Calculated properties

With r²SCAN+D3(BJ), we obtain for Nb2O5 [P21/m] a hole conductivity effective mass (directional harmonic mean) of 3.597 m_0.
With r²SCAN+D3(BJ), we obtain for an atomically thin sheet of W<sub>3</sub>MoS<sub>8</sub> [Pm] (2 ML) a hole conductivity effective mass (directional harmonic mean) of 0.959 m_0.
Calculations on SrCa<sub>5</sub>Se<sub>6</sub> [C2/m] with r²SCAN yield a hole conductivity effective mass (directional harmonic mean) of 0.436 m_0.
With LDA, we obtain for an atomically thin sheet of GaAlSeS [P3m1] (4 ML) a hole conductivity effective mass (directional harmonic mean) of 4.241 m_0.
Calculations on CsS [P-62m] with GGA-PBEsol yield a hole conductivity effective mass (directional harmonic mean) of 1.683 m_0.
With r²SCAN, we obtain for AcLaTl2Te2Se2 [P2/m] a hole conductivity effective mass (directional harmonic mean) of 0.293 m_0, a G<sub>VRH</sub> of 17.63 GPa, an E<sub>Hill</sub> of 44.54 GPa, an excess enthalpy over a mechanical mixture of P2/m AcLaTl<sub>2</sub>Se<sub>4</sub> and P2/m AcLaTl<sub>2</sub>Te<sub>4</sub> of 31.49 meV per atom, a Poisson's ratio ν<sub>H</sub> in the Hill approximation of 0.263 and a speed of sound (longitudinal, polycrystalline) of 2.867 km s⁻¹.
Calculations on an atomically thin sheet of LaAt<sub>3</sub> [Cmcm] (2 ML) with r²SCAN+D4 yield a hole conductivity effective mass (directional harmonic mean) of 0.391 m_0.
Calculations on K<sub>2</sub>Cu<sub>2</sub>SiC<sub>3</sub> [I4mm] with rVV10 yield a hole conductivity effective mass (directional harmonic mean) of 1.064 m_0.
Calculations on Sr<sub>5</sub>Se<sub>4</sub>Te [I4/m] with r²SCAN+D3(BJ) yield a hole conductivity effective mass (directional harmonic mean) of 0.452 m_0.
With r²SCAN+D3(BJ), we obtain for CuInS<sub>2</sub> [Pna2<sub>1</sub>] a hole conductivity effective mass (directional harmonic mean) of 0.288 m_0. Experimentally, CuInS2 (roquesite, I-42d) has a hole mass of 1.3 m_e (Hall effect).
With r²SCAN+rVV10, we obtain for an atomically thin sheet of Mo<sub>2</sub>STe<sub>3</sub> [Pmn2<sub>1</sub>] (layer count 1) (remark: doubtful) a hole conductivity effective mass (directional harmonic mean) of 1.212 m_0.
With r²SCAN+D3(BJ)-ATM+SOC, we obtain for HfPt<sub>4</sub>S<sub>4</sub>Se<sub>6</sub> [Cm] a hole conductivity effective mass (directional harmonic mean) of 0.610 m_0.
With r²SCAN, we obtain for MgPb3SnS5 [R3m] a hole conductivity effective mass (directional harmonic mean) of 0.190 m_0.
Calculations on CaAgAuGeS2Se2 [C2] with PBEsol+D3(BJ) yield a hole conductivity effective mass (directional harmonic mean) of 0.539 m_0.
With rVV10, we obtain for CrCo3Te4Br4 [P1] (remark: doubtful: the gap is so narrow that the bands may be inverted) a hole conductivity effective mass (directional harmonic mean) of 2.072 m_0.
With GGA-PBEsol, we obtain for Li<sub>4</sub>SO<sub>3</sub>H<sub>4</sub> [Pm] a hole conductivity effective mass (directional harmonic mean) of 1.128 m_0 and a highest phonon frequency at q = 0 for the cell used in the calculation of 3596 cm⁻¹.
Calculations on Ga<sub>8</sub>Te<sub>3</sub>Se<sub>5</sub> [Cm] with rVV10 (remark: doubtful: the gap is so narrow that the bands may be inverted) yield a hole conductivity effective mass (directional harmonic mean) of 0.175 m_0.
Calculations on Ba<sub>3</sub>SrTa<sub>2</sub>O<sub>9</sub> [P-3m1] with GGA-PBEsol (remark: doubtful: the result may have an error that comes from the set-up or the analysis) yield a hole conductivity effective mass (directional harmonic mean) of 1.597 m_0.
With LDA, we obtain for an atomically thin sheet of W<sub>2</sub>S<sub>3</sub>Te [C2/m] (layer count 1) (remark: doubtful) a hole conductivity effective mass (directional harmonic mean) of 4.517 m_0.
Calculations on Zn<sub>3</sub>TeSe<sub>2</sub> [I2<sub>1</sub>2<sub>1</sub>2<sub>1</sub>] with LDA (remark: doubtful) yield a hole conductivity effective mass (directional harmonic mean) of 0.328 m_0.
Calculations on ZrNbNO<sub>3</sub> [P2<sub>1</sub>] with r²SCAN yield a hole conductivity effective mass (directional harmonic mean) of 1.688 m_0.
Calculations on an atomically thin sheet of Sb<sub>2</sub>S<sub>2</sub>Te [R3m] (layer count 1) with PBEsol+D3(BJ)-ATM yield a hole conductivity effective mass (directional harmonic mean) of 0.471 m_0.
Calculations on an atomically thin sheet of 2H-WS<sub>2</sub> [P6<sub>3</sub>/mmc] (layer count 1) with r²SCAN+D3(BJ) (remark: doubtful) yield a hole conductivity effective mass (directional harmonic mean) of 0.395 m_0.
Calculations on ScTaO<sub>4</sub> [I4<sub>1</sub>/a] with GGA-PBEsol yield a hole conductivity effective mass (directional harmonic mean) of 1.591 m_0 and a highest phonon frequency at q = 0 for the cell used in the calculation of 790.9 cm⁻¹.
With HLE16, we obtain for CdHgZn3Te5 [Cm] a hole conductivity effective mass (directional harmonic mean) of 0.305 m_0.
With GGA-PBEsol, we obtain for Ba2AuS2Br [R-3m] (remark: doubtful) a hole conductivity effective mass (directional harmonic mean) of 2.666 m_0.
With BEEF-vdW, we obtain for Fr<sub>2</sub>RbNbTe<sub>4</sub> [I-42m] a hole conductivity effective mass (directional harmonic mean) of 1.141 m_0.
Calculations on BaSrSn<sub>4</sub>O<sub>6</sub> [Amm2] with vdW-DF2 yield a hole conductivity effective mass (directional harmonic mean) of 0.435 m_0.
Calculations on Cs<sub>2</sub>CuAs [Cmcm] with optB88-vdW yield a hole conductivity effective mass (directional harmonic mean) of 1.028 m_0.
Calculations on Zn<sub>3</sub>SiGe<sub>2</sub>C<sub>3</sub>S<sub>3</sub> [P31m] with GGA-PBEsol yield a hole conductivity effective mass (directional harmonic mean) of 0.506 m_0, a G<sub>VRH</sub> of 77.81 GPa, an E<sub>Hill</sub> of 193.1 GPa, a highest phonon frequency at q = 0 for the cell used in the calculation of 703.4 cm⁻¹, an excess enthalpy over a mechanical mixture of P3m1 ZnGeCS and P3m1 ZnSiCS of -3.681 meV per atom and a Poisson's ratio ν<sub>H</sub> in the Hill approximation of 0.241.
Calculations on Cu<sub>3</sub>InTiSe<sub>4</sub> [P-43m] with WC yield a hole conductivity effective mass (directional harmonic mean) of 0.685 m_0.
Calculations on Fr4Mg2SeS3 [Cm] with r²SCAN yield a hole conductivity effective mass (directional harmonic mean) of 1.529 m_0 and an excess enthalpy over a mechanical mixture of Ibam Fr<sub>2</sub>MgS<sub>2</sub> and Ibam Fr<sub>2</sub>MgSe<sub>2</sub> of 1.148 meV per atom.